| Formula | Symmetry | Case | Functional | Remark | Result |
|---|---|---|---|---|---|
| Al2SiTe | I-42d | - | r2SCAN | - | shear modulus 33 GPa; Young's modulus 83 GPa |
| Zr3SiO8 | I-42m | - | HSE06 | - | theoretical least direct gap 5.86 eV; theoretical band gap with spin-orbit coupling 5.65 eV |
| PdV2O6 | C2/c | - | r2SCAN | - | theoretical least direct gap 0.80 eV |
| Sc2TeS2 | Immm | K interstitial (K_i) | the study of a defect (r2SCAN+rVV10, against HSE06's band edges) | - | defect's formation energy in mid-gap, under the growth that favours it 0.40 eV; interstitial's formation energy in mid-gap, from its element -1.67 eV |
| Co8Rh15MoS32 | R-3m | - | r2SCAN | the magnetic order is undecided | net magnetic moment 0.05 μB per atom |
| scandium gallium silicide (Sc4Ga3Si) | Pmm2 | - | r2SCAN, quasi-harmonic to first order | - | mean linear thermal expansion at 300 K by r2SCAN 10.6 10⁻⁶/K; mean linear thermal expansion from 300 to 1000 K by r2SCAN 11.4 10⁻⁶/K; mean Grüneisen parameter at 300 K by r2SCAN 1.37; thermal pressure coefficient at 300 K by r2SCAN 2.76 MPa/K |
| Sr4Bi6O19 | I23 | neutral Bi vacancy | r2SCAN | - | change of the net moment by a vacancy 1 μB |
| hafnium titanium arsenide (HfTiAs) | I4/mmm | - | r2SCAN | - | shear modulus 77 GPa; Young's modulus 198 GPa |
| Ba-Pt-Cu compound Ba2PtCu | R3m | - | r2SCAN | - | theoretical band gap 0.00 eV |
| magnesium cadmium selenide (MgCdSe2) | P-4m2 | - | r2SCAN | - | bulk modulus 50 GPa |
| HgBiAs | P3m1 | - | r2SCAN+rVV10 | - | elongation of the equilibrium shape 1; flatness of the equilibrium shape 1.146; share of the equilibrium shape on its main form of face 27 %; mean surface energy of the equilibrium shape 0.46 J/m²; formation energy of a 5 nm particle 0.152 eV per atom; sphericity of the equilibrium shape 0.96 |
| Mg12Cu4Zn8Sn12N | P3m1 | no spin | r2SCAN | - | formation energy -0.12 eV per atom |